First-principles data

With DFT-r2SCAN, we obtain for Sb at the Σ13 (510)[001] STGB in bcc Mo (Mo substitutional site, 3.0 Å off the boundary plane, 1 solute/0.76 nm²) (remark: this method missed its lab check) an energy change on moving the solute from a substitutional site in bulk Mo to the segregation site of 0.08 eV.